Computed values

PBEsol run on rhombohedral InGaNSb [R3m], neutral Gaᵢ, relative to the pure elements, supercell of 28 atoms finished: E_form = 1.40 eV
r2SCAN run on monoclinic Zn₄SSeTe₂ [Cm], neutral Oᵢ, relative to the pure elements, supercell of 32 atoms finished: E_form = -0.24 eV
rVV10 run on GeSb₂Se₂Te₂, neutral Vac_Ge in a sheet, relative to the pure elements, supercell of 28 atoms finished: E_form = 1.14 eV
PET-OMAD-S (machine-learned potential) run on orthorhombic Ni₃Sn [Pmmn], neutral Vac_Ni (site 1 of 2), 32-atom supercell, Sn-rich conditions finished: E_form = 0.56 eV
SevenNet-0 (machine-learned potential) run on tetragonal Al₂Ir [P4/mmm], neutral Ir_Al, 24-atom supercell, Ir-rich conditions finished: E_form = -0.56 eV
SevenNet-0+D3(BJ) (machine-learned potential) run on orthorhombic WMo₃S₈ [Pmm2], neutral Vac_S (site 2 of 4), relative to the pure elements, supercell of 24 atoms finished: E_form = 3.15 eV
MS2 run on orthorhombic SnSiO₄ [Cmmm], neutral Liᵢ, relative to the pure elements, supercell of 24 atoms (remark: doubtful: it includes the strain energy of another functional's geometry) finished: E_form = 0.89 eV
PBE run on cubic rubidium magnesium trifluoride, neutral Vac_F, relative to the pure elements, supercell of 35 atoms finished: E_form = 6.67 eV
AM05 run on tetragonal HfZrSi₂O₈ [I4̄m2], neutral Vac_Si (site 2 of 2), relative to the pure elements, supercell of 36 atoms (remark: doubtful: it includes the strain energy of another functional's geometry) finished: E_form = 14.73 eV
PBEsol run on ScInSi2O7 [C2], neutral In interstitial, 33-atom cell, from the pure elements finished: E_form = 4.31 eV
PET-OMat-S (machine-learned potential) run on trigonal In₃AlN₄ [P3m1], neutral In_Al, relative to the pure elements, supercell of 32 atoms finished: E_form = 2.16 eV
PBEsol run on Mg2LaTe3F [P-6m2], neutral Mg vacancy, under +1.6% of biaxial strain in the (0001) plane (on the ordered crystal's own axes), 28-atom cell, from the pure elements (remark: doubtful) finished: E_form = 3.26 eV
r2SCAN run on orthorhombic In₂Ga₄P₃Sb₃ [Pmm2], neutral Sb_In, relative to the pure elements, supercell of 24 atoms finished: E_form = 1.87 eV
r2SCAN+D3(BJ)-ATM run on α-elemental tin [Fd3̄m], neutral Vac_Sn, relative to the pure elements, supercell of 32 atoms finished: E_form = 2.32 eV; vs lab value: Sn (I41/amd): vacancy formation energy = 0.5 eV (positron annihilation)
r2SCAN run on trigonal MgCdSe₂ [P3m1], neutral Hᵢ, relative to the pure elements, supercell of 36 atoms finished: E_form = 2.22 eV
PBE run on tetragonal Sr₂AsH [P4/mmm], neutral Vac_Sr, relative to the pure elements, supercell of 32 atoms (remark: doubtful: it includes the strain energy of another functional's geometry) finished: E_form = 2.38 eV
PBEsol run on hexagonal LaRh₃B₂ [P6/mmm], neutral Vac_Rh, relative to the pure elements, supercell of 36 atoms finished: E_form = 2.99 eV
PBE run on orthorhombic Ba₃Al₂Si₂ [Immm], neutral Al_Si, relative to the pure elements, supercell of 35 atoms (remark: doubtful: it includes the strain energy of another functional's geometry) finished: E_form = 0.93 eV
PBE run on rhombohedral KCd₄P₃ [R3̄m], neutral Vac_K, -3% biaxial (0001) strain, 32-atom supercell, elemental reference states (remark: doubtful: it includes the strain energy of another functional's geometry) finished: E_form = 1.64 eV
LDA run on monoclinic GeSiN₂O [P2₁], neutral Vac_O, relative to the pure elements, supercell of 30 atoms (remark: doubtful: it includes the strain energy of another functional's geometry) finished: E_form = 4.70 eV
SCAN run on rhombohedral Au₅Sn [R32], neutral Sn_Au (next to 9 Au and 3 Sn), 24-atom supercell, Au-rich conditions (remark: doubtful: it includes the strain energy of another functional's geometry) finished: E_form = 0.49 eV
PET-OMAD-S (machine-learned potential) run on δ-MoN [P63mc], neutral Mo vacancy (site 2 of 2), 32-atom cell, N-rich finished: E_form = 0.28 eV
LDA run on wurtzite cadmium(II) selenide [P6₃mc], neutral Vac_Cd, 36-atom supercell, Se-rich conditions (remark: doubtful: it includes the strain energy of another functional's geometry) finished: E_form = 2.44 eV
PBEsol run on triclinic NbW₃S₂Se₆ [P1], neutral Vac_W (site 1 of 3), relative to the pure elements, supercell of 24 atoms (remark: doubtful: it includes the strain energy of another functional's geometry) finished: E_form = 4.76 eV